## α-quartz SiO2 in P3221, interstitial F, net spin 0 μB at charge +1 and 1 μB at charge 0, in a metastable form at charge +1
HISS results
remark: the same atoms are lower as another defect
configuration-coordinate difference ΔQ between the q = +1 and q = 0 equilibrium geometries: 6.99 amu^½ Å
ΔR_max between charge states +1 and 0: 0.90 Å

## (O2)_i in a-InZnO (In:Zn = 1:5), charge 0, as a triplet O2 molecule, with O bonded to Zn at 2.33 Å, Zn at 2.38 Å, Zn at 2.41 Å, and O bonded to Zn at 2.23 Å, Zn at 2.45 Å
r2SCAN results
remark: a learned potential made the glass
O–O bond length: 1.242 Å
wavenumber of the highest harmonic normal mode of the defect in a frozen host: 1303 cm^-1
mean Bader atomic charge QB of the specified O atoms: -0.20 e

## gallium zinc oxide (amorphous, 5 Ga per 1 Zn), O atom (bonded to 2 Ga; to 2 Ga and 1 Zn without the defect; 1.68 Å from the defect) at interstitial H (charge -1; as a hydroxyl; nearest metals Zn at 2.2 Å, Ga at 2.6 Å, Ga at 2.7 Å, Ga at 2.8 Å and Ga at 2.9 Å)
LAK on r²SCAN geometries results
remark: such values missed their lab check; a learned potential made the glass; metals trap two of the electrons; includes a lasting rearrangement of the glass
¹⁷O quadrupolar coupling constant C_Q: -4.21 MHz

## amorphous In-Ga-Zn-O (In:Ga:Zn = 2:1:3), O atom (bonded to 4 Zn at 1.91 to 2.07 Å), defect-free, quenched sample 4
r²SCAN with semicore states results
remark: such values missed their lab check; a learned potential made the glass; the sign means little, as η is near 1
¹⁷O quadrupolar coupling constant C_Q: -1.42 MHz

## short-circuited Rh(111)/Hf0.5Zr0.5O2(111)/Rh(111) capacitor with the film in the ferroelectric Pca2_1 phase, 6 cation planes thick, ordered alloy, fcc Rh strained to fit the film, abrupt single-domain model, polarization counted from cubic fluorite, with 1/2 H added for each outermost cation at its top interface, polarized away from the top interface
LDA on r²SCAN+rVV10 geometries results
remark: not checked against measurements; includes any change in the interface's reconstruction
change in total energy upon H addition to the stoichiometric interface, vs. H2 at 0 K, uncorrected: -0.45 eV per H added

## V_Al near the Al0.25Ga0.75N/GaN(0001) interface, with the Al0.25Ga0.75N pseudomorphic, 1.6 Å into the Al0.25Ga0.75N from interface 1, the Ga face, (0001), of GaN against Al0.25Ga0.75N, at a site bonded to 4 N
TASK results
remark: one site in one model; one charge is only metastable; the defect moves or rebonds away from this site; a broken-symmetry spin state; the same calculation in HSE06 missed its lab check
(+2/+1) charge transition level above the VBM of GaN: -0.29 eV

## 4H-silicon carbide in P6_3mc, no. 186, Ga(Si)-O(C) associate, 4H polytype, charge -1, on the C site with 4 Si at 1.89 Å and the Si site with 4 C at 1.89 to 1.90 Å, atom: Ga with 3 C at 1.98 to 2.08 Å and 1 O at 2.25 Å, part of the defect
r²SCAN ΔSCF results
remark: such values missed their lab check, which had only other elements
Ga 2p XPS chemical shift vs. Ga on the Si site (q = -1): 0.10 eV
initial-state component of the Ga 2p XPS chemical shift, referenced to gallium substituting for silicon in the -1 charge state: 0.27 eV
core-hole screening contribution to the Ga 2p binding-energy shift with respect to substitutional Ga_Si with charge -1: -0.17 eV

## β-Si3N4(0001) with respective NH2 and NH surface densities of 6.0 and 6.0 nm⁻², reaction N-Zr(NMe2)3* + NH3 + NH3 → N-Zr(NH2)(NMe2)2* + HNMe2 + NH3 (co-reactant's ligand exchange; following N-H* + Zr(NMe2)4 → N-Zr(NMe2)3* + HNMe2; the grafted Zr is bonded to one NH and one NH2 of the surface), 1.50 nm² cell
r²SCAN+rVV10 results
remark: includes a rearrangement of the surface
zero-point correction to the co-adsorption energy of both molecules before reaction: 0.18 eV

## corundum (alumina), Hf(Al)-Zr(Al) associate, charge +1, spin 1/2, about C3 symmetry, nucleus: O with 3 Al at 1.85 to 2.01 Å and 1 Hf at 2.00 Å, 4.04 Å from the atom with the most spin, mean of 3 alike
PBEsol on HSE06 geometries results
remark: the sign means little, as η is near 1
electric quadrupole interaction constant eQV_zz/h of O-17: 2.26 MHz

## Pd2Si (palladium silicide) in P-62m, no. 189, Fe2P-type structure, in tension along [10-10], other stresses relaxed
r2SCAN results
remark: past the first instability in r2SCAN
E_strain at tensile strain ε = 35%: 254.4 meV/atom
E_strain at tensile strain ε = 37.5%: 277.1 meV/atom
E_strain at tensile strain ε = 40%: 300.3 meV/atom
E_strain at tensile strain ε = 42.5%: 324.0 meV/atom
E_strain at tensile strain ε = 45%: 348.4 meV/atom
E_strain at tensile strain ε = 47.5%: 373.5 meV/atom

## monoclinic hafnium oxide, N(O)-Nb(Hf) associate, charge +1, spin 1/2, on the O site with 3 Hf at a mean 2.08 Å, about C1 symmetry, nucleus: Nb with 6 O at 1.92 to 2.20 Å and 1 N at 2.01 Å, part of the defect, 2.01 Å from the atom with the most spin
PBEsol on HSE06 geometries results
remark: this charge is never the stable one
Voronoi spin population of the atom: -0.016 electrons

## gaseous AlCl(NCO), name: chloro(isocyanato)aluminium
binary-encounter-Bethe (BEB) theory on Hartree-Fock orbitals with an ωB97M-V threshold results
remark: this method missed its lab check
total electron-impact ionization cross section at the peak: 9.72 Å²

## breaking of the W-O bond in a cluster model of WO3, WO2(OH)-OWO2OH, on reaction with H3PO4 in the aqueous phase, 1 further explicit water, etchant at 1 mol/L, an alternative to the lowest path found, a path on which the metal first binds the new group
r²SCAN-D4/SMD//B3LYP-D4 results
remark: this method missed its lab check; the metal has fewer neighbors than in many solids, so may react far more easily than its film; the metal may hold too few waters; ωB97M-V's barriers on metals are below measured ones; forms with a further bridge, which can be much lower, were left out
Gibbs free energy barrier at 25 °C (largest rise from the reactants or any preceding minimum): 47.8 kJ/mol

## Sn₁ on H-passivated diamond(111) (one H per top C atom)
rev-vdW-DF2 results
remark: the same calculation in r2SCAN+rVV10 missed its lab check on metal adatoms
atomic adsorption energy with respect to the isolated atom (negative means binding): -0.442 eV

## gas-phase dissociative electron attachment e⁻ + CoCp(CO)(thf) → CoCp(CO)⁻ + THF, thf: tetrahydrofuran
r²SCAN-D4//ωB97X-D3(BJ) results
remark: not checked against measurements; a ground state's spin is unsure
thermodynamic threshold (T = 0 K): -0.59 eV

## substitutional Sc at a site 1.2 Å below the Rh(110) surface
RPBE on rescaled rev-vdW-DF2 geometries results
remark: the same calculation in rev-vdW-DF2 missed its lab check on pure metals
substitution energy of Sc for Rh relative to bulk Sc and bulk Rh: -2.32 eV